Computed values

rev-vdW-DF2 gives tmm adsorbed on Al-terminated NiAl(100) (tmm: trimethylenemethane) an adsorbate net charge from Bader charge analysis of -1.52 e, a work function shift on adsorption at 1 adsorbate per 1.0 nm² of -0.32 eV and a highest harmonic wavenumber of the adsorbate of 3070 1/cm.

r2SCAN+rVV10 gives CH4 on GaAs(100)(2×2) terminated by As dimers carrying one H per dimer (coverage 0.78 per nm², intact) a Q_Bader(adsorbate), net of -0.02 e and a vacuum energy level shift on adsorption of -0.06 eV.

rev-vdW-DF2 gives SiHN(C(CH3)(NCH3))(CH3) adsorbed on Ni/Si-terminated NiSi(010) (axes b < a < c) an adsorbate net charge from Bader charge analysis of -1.13 e, a work function shift on adsorption at 1 adsorbate per 1.16 nm² of -0.92 eV and a highest harmonic wavenumber of the adsorbate of 3017 1/cm.

rev-vdW-DF2 predicts that RhCp(cyclo[CCH2CH2CHCHCH2CH2CH]) adsorbed on Rh(100) (remark: an adsorbate's ring lies on the surface, and has nearly left its metal) has an adsorbate net charge from Bader charge analysis of -0.23 e, a work function shift on adsorption at 1 adsorbate per 1.82 nm² of -1.09 eV and a highest harmonic wavenumber of the adsorbate of 3094 1/cm.

rev-vdW-DF2 gives TaF5 adsorbed on H-precovered (17.2 nm⁻²) Al-terminated Al3Ta(110) (1.4 nm² cell) (remark: the surface itself rearranges; the search may have missed a lower arrangement of the layer; may include a further rebuilding of the surface) an adsorbate net charge from Bader charge analysis of -0.29 e, a work function change upon adsorption, ΔΦ of 0.00 eV and a highest harmonic wavenumber of the adsorbate of 686 1/cm.

rev-vdW-DF2 gives O-precovered Ru(0001) (9.8 O per nm²) with adsorbed COOH (1.02 nm² cell) an adsorbate net charge from Bader charge analysis of -0.28 e, a work function change upon adsorption, ΔΦ of -0.61 eV and a highest harmonic wavenumber of the adsorbate of 3507 1/cm.

rev-vdW-DF2 predicts that atomic oxygen adsorbed on the Mo(321) surface at a cyclopentadienyl precoverage of 2.4 nm⁻² (1.67 nm² cell) (remark: the layer has a lower arrangement that the search missed) has an adsorbate net charge from Bader charge analysis of -1.09 e, a work function change upon adsorption, ΔΦ of 0.01 eV and a highest harmonic wavenumber of the adsorbate of 513 1/cm.

rev-vdW-DF2 predicts that atomic H adsorbed on Al/Co-terminated CoAl(110) precovered with 4.4 AlCl per nm² (0.91 nm² cell) has an adsorbate net charge from Bader charge analysis of -0.38 e, a work function change upon adsorption, ΔΦ of -0.05 eV and a highest harmonic wavenumber of the adsorbate of 1233 1/cm.

rev-vdW-DF2 predicts that atomic C adsorbed on Ru/Si-terminated CsCl-type RuSi(110) precovered with 14.4 Si per nm² (0.97 nm² cell) (remark: the surface itself rearranges) has an adsorbate net charge from Bader charge analysis of -2.58 e, a work function change upon adsorption, ΔΦ of 0.04 eV and a highest harmonic wavenumber of the adsorbate of 796 1/cm.

r2SCAN+rVV10 gives BCl3 on hydroxylated MgO(111) with a bridging-OH density of 13.1 per nm² (coverage 1.09 per nm², intact) (remark: a bond of the surface opens) a Q_Bader(adsorbate), net of 0.02 e and a vacuum energy level shift on adsorption of 2.86 eV.

rev-vdW-DF2 gives CH2NCHCH adsorbed on Al-terminated Ni2Al3(10-11) an adsorbate net charge from Bader charge analysis of -2.26 e, a work function shift on adsorption at 1 adsorbate per 1.21 nm² of -0.01 eV and a highest harmonic wavenumber of the adsorbate of 2970 1/cm.

r2SCAN+rVV10 predicts that SiMe3Cl adsorbed on GaN(10-10), with one NH2 on each top Ga and one H on each top N (coverage 1.01 per nm², intact) has a Q_Bader(adsorbate), net of -0.01 e and a vacuum energy level shift on adsorption of 0.01 eV.